Calculated properties

Compound & Space group & Functional & Result \\
\hline
Ni5SnS & P4/mmm, no. 123 & r2SCAN & d_NN(Ni–S) 2.24 Å; d_NN(Ni–Sn) 2.60 Å \\
Pd7GaP2Te2 & I4/mmm, no. 139 & r2SCAN & d_NN(Pd–P) 2.31 Å; d_NN(Pd–Te) 2.73 Å; d_NN(Pd–Ga) 2.76 Å \\
Sr7Ag2Au2 & Imm2, no. 44 & r2SCAN & d_NN(Sr–Au) 3.24 Å; d_NN(Sr–Ag) 3.26 Å \\
TbCuAs2 & P4/nmm, no. 129 & r2SCAN & d_NN(Cu–As) 2.49 Å; smallest arsenic–arsenic separation d_min 2.75 Å; d_NN(Tb–As) 2.95 Å \\
CaLa2F8 & C2/m & r2SCAN & d_NN(Ca–F) 2.30 Å; d_NN(La–F) 2.37 Å \\
Ba4ZnGa3 & Pmm2 & r2SCAN & d_NN(Zn–Ga) 2.47 Å; smallest gallium–gallium separation d_min 2.56 Å; d_NN(Ba–Ga) 3.38 Å; d_NN(Ba–Zn) 3.40 Å \\
Li3MnFe2(BO3)3 & P1, no. 1 & r2SCAN+U & d_NN(B–O) 1.37 Å; d_NN(Li–O) 1.93 Å; d_NN(Fe–O) 2.01 Å; d_NN(Mn–O) 2.06 Å \\
CuNb4Te2Se6 & C2/m, no. 12 & r2SCAN+rVV10 & d_NN(Cu–Se) 2.53 Å; d_NN(Nb–Se) 2.58 Å; d_NN(Nb–Te) 2.77 Å \\
Fe2RuPt8 & C2/m, no. 12 & r2SCAN & d_NN(Fe–Pt) 2.66 Å; d_NN(Ru–Pt) 2.73 Å \\
Fr5AgPoO2 & P4/mmm & r2SCAN+rVV10 & d_NN(Ag–O) 2.01 Å; d_NN(Fr–O) 2.98 Å; d_NN(Fr–Po) 4.08 Å \\
C13H15ClN4O3 & P1, no. 1 & r2SCAN+rVV10 & d_NN(H–O) 0.98 Å; d_NN(C–H) 1.08 Å; d_NN(C–N) 1.32 Å; d_NN(C–O) 1.42 Å; d_NN(C–Cl) 1.72 Å \\
BaCaV2O7 & Pnma, no. 62 & r2SCAN & d_NN(V–O) 1.64 Å; d_NN(Ca–O) 2.29 Å; d_NN(Ba–O) 2.66 Å \\
KCuP3O9 & P1, no. 1 & r2SCAN & d_NN(P–O) 1.48 Å; d_NN(Cu–O) 1.97 Å; d_NN(K–O) 2.64 Å \\
PuBrCl2 & Cc, no. 9 & r2SCAN+U & d_NN(Pu–Cl) 2.72 Å; d_NN(Pu–Br) 2.89 Å \\
Na3PuHf2Te6 & C2/m, no. 12 & r2SCAN+rVV10 & d_NN(Hf–Te) 2.91 Å; d_NN(Na–Te) 3.07 Å; d_NN(Pu–Te) 3.12 Å \\
CsLiCu2I4 & I222, no. 23 & r2SCAN+rVV10 & d_NN(Cu–I) 2.44 Å; d_NN(Li–I) 2.77 Å; d_NN(Cs–I) 3.82 Å \\